Simulation summary

At the DFT-PBEsol level, Mg6N2PSb (P4/mmm) shows a wavenumber of the lowest-lying optical phonon at the Brillouin zone centre (negative if imaginary) of 128.0 cm^-1.
At the PET-OMat-S (machine-learned potential) level, BaAl₄ (I4/mmm) shows a wavenumber of the lowest-lying optical phonon at the Brillouin zone centre (negative if imaginary) of 78.97 cm^-1.
According to DFT-PBE, ordered Zn₀.₂₅Cd₀.₇₅Te (P4̄3m) (under uniaxial strain of -1.2% in the [110] direction) has a wavenumber of the lowest-lying optical phonon at the Brillouin zone centre (negative if imaginary) of -64.43 cm^-1.
According to MACE-MPA-0 (machine-learned potential), Sc₂GeSiO₇ (Cm) has a wavenumber of the lowest-lying optical phonon at the Brillouin zone centre (negative if imaginary) of 91.63 cm^-1.